First-principles data

cubic BaF2 [Fm-3m, cubic], CaF2-type, under pure shear stress on (001) along [110] by RPBE (remark: past the first instability in r2SCAN) -> true shear stress (at 24.5% shear strain) 3.11 GPa, true shear stress (at 26.2% shear strain) 3.03 GPa, true shear stress (at 28% shear strain) 2.92 GPa